{"compound": "m-HfO2", "system": "N_O–Zr_Hf center, charge 0, spin 1/2, on the O site with 3 Hf at a mean 2.08 Å, about C1 symmetry, nucleus: O with 1 Zr at 2.04 Å and 2 Hf at 2.05 to 2.15 Å, 2.79 Å from the atom with the most spin", "method": "HSE06", "remark": "this charge is never the stable one", "¹⁷O principal hyperfine coupling constant (smallest in magnitude) [MHz]": -5.77, "¹⁷O principal hyperfine coupling constant (middle by magnitude) [MHz]": -6.07, "principal component of A(¹⁷O) with the largest absolute value [MHz]": -22.3, "core correction A1c to the ¹⁷O Fermi-contact hyperfine coupling [MHz]": 4.39}